Computed values

Calculations on TiRu6Ga5 in Cmmm with r²SCAN yield a Ti 3d projected DOS at the Fermi level (states/eV per Ti atom) of 0.29, a Ru 4d projected DOS at the Fermi level (states/eV per Ru atom) of 1.31, a Ga 4s projected DOS at the Fermi level (states/eV per Ga atom) of 0.019 and a Ga 4p projected DOS at the Fermi level (states/eV per Ga atom) of 0.15.